(0001) surface of β-Si3N4 terminated by NH2 (6.0 nm⁻²) and NH (6.0 nm⁻²), etch step (*N)HfF3 + H2O(g) → *NH + HfF3(OH)(g) (H2O breaking the last Hf-N back bond; once the site has reacted with 2 HF; Hf in place of the reacting Si atom; the site also has a dative bond to *NH2), simulation box with 1.50 nm² in-plane area / r2SCAN+rVV10 / length of the newly formed N–H bond in the product: 1.01 Å